Calculated properties

Q: What does r2SCAN+rVV10 give for initially bare Ni(110), after adsorbing 1.5 H per nm² (0.68 nm² cell) (remark: its electronic state is in doubt)?
A: The mean QTAIM (Bader) atomic charge in the starting surface, surface Ni subsequently bonded to 1 added H is 0.00 e, the Q<sub>Bader</sub> (mean, after modification) of surface Ni bonded to 1 added H is 0.10 e, the average backbond length to Ni before the modification for surface Ni bound to 1 of the added H (intact backbonds only) is 2.424 Å and the mean d(Ni–Ni) of intact back bonds, post-modification, surface Ni with 1 added H is 2.436 Å.

Q: What does r2SCAN+rVV10 give for I/Al(111) with 1.2 I atoms nm⁻² adsorbed on the originally clean surface (0.83 nm² surface cell)?
A: The mean QTAIM (Bader) atomic charge in the starting surface, surface Al subsequently bonded to 1 added I is 0.01 e, the Q<sub>Bader</sub> (mean, after modification) of surface Al bonded to 1 added I is 0.26 e, the average backbond length to Al before the modification for surface Al bound to 1 of the added I (intact backbonds only) is 2.833 Å and the mean d(Al–Al) of intact back bonds, post-modification, surface Al with 1 added I is 2.861 Å.

Task: estimate the r2SCAN+rVV10 result for initially bare α-quartz SiO2(0001), closed by siloxane bridges, after replacing 3.5 O per nm² by 2 Cl each (1.44 nm² cell) (remark: a rebuilt layer, which a real surface needn't reach).
Answer: mean QTAIM (Bader) atomic charge in the starting surface, surface Si subsequently bonded to 1 added Cl 3.35 e, Q<sub>Bader</sub> (mean, after modification) of surface Si bonded to 1 added Cl 3.30 e, mean d(Si–O) of intact back bonds, pre-modification, surface Si receiving 1 added Cl 1.608 Å and average length of the unbroken Si–O back bonds after surface modification, for surface Si atoms with 1 added Cl attached 1.611 Å

Q: What does r2SCAN+rVV10 give for hydroxylated MgO(111), with 13.1 bridging OH per nm², after adsorbing 1.1 HF per nm² (0.92 nm² cell) (remark: a rebuilt layer, which a real surface needn't reach)?
A: The mean net Bader charge before modification, lifted surface O atoms bonded to 1 added H atoms is -1.43 e and the mean Bader charge on the modified surface, lifted O bonded to 1 added H is -1.22 e.

Q: What does r2SCAN+rVV10 give for F-covered InP(110) at a coverage of 8.2 F atoms/nm², starting from the clean surface (1.47 nm² surface cell) (remark: a rebuilt layer, which a real surface needn't reach)?
A: The mean net Bader charge before modification, lifted surface In atoms bonded to 2 added F atoms is 0.87 e and the mean Bader charge on the modified surface, lifted In bonded to 2 added F is 0.83 e.

Q: What does r2SCAN+rVV10 give for initially bare Si0.5Ge0.5(100), with buckled dimers (p(2×2)), after adsorbing 13.1 F per nm² (1.23 nm² surface cell) (remark: a rebuilt layer, which a real surface needn't reach; one random arrangement of the alloy)?
A: The mean QTAIM (Bader) atomic charge in the starting surface, surface Si subsequently bonded to 2 added F is 0.10 e, the Q<sub>Bader</sub> (mean, after modification) of surface Si bonded to 2 added F is 1.73 e, the average length of intact back bonds to Ge and Si before modification, for surface Si that bonds to 2 added F is 2.364 Å and the average intact back-bond distance to Ge and Si on the modified surface, for surface Si coordinated by 2 added F is 2.357 Å.

Q: What does r2SCAN+rVV10 give for S/Cu(111) with 13.7 S atoms nm⁻² adsorbed on the originally clean surface (0.66 nm² surface cell) (remark: a rebuilt layer, which a real surface needn't reach)?
A: The mean net Bader charge before modification, lifted surface Cu atoms bonded to 2 added S atoms is -0.03 e, the mean Bader charge on the modified surface, lifted Cu bonded to 2 added S is 0.40 e, the Cu–Cu distance prior to modification, averaged over the intact back bonds of a lifted surface Cu that ends up bound to 2 added S is 2.518 Å and the mean interatomic distance r(Cu–Cu) in the intact back bonds once the surface is modified, for a lifted surface Cu with 2 added S attached is 2.628 Å.

Task: estimate the r2SCAN+rVV10 result for hydroxylated monoclinic ZrO2(-111), with 4.5 bridging OH per nm², after adsorbing 4.5 HCl per nm² (1.33 nm² cell) (remark: a rebuilt layer, which a real surface needn't reach).
Answer: mean QTAIM (Bader) atomic charge in the starting surface, surface O subsequently bonded to 1 added H -1.28 e, Q<sub>Bader</sub> (mean, after modification) of surface O bonded to 1 added H -1.29 e, mean d(O–Zr) of intact back bonds, pre-modification, surface O receiving 1 added H 2.139 Å and average length of the unbroken O–Zr back bonds after surface modification, for surface O atoms with 1 added H attached 2.275 Å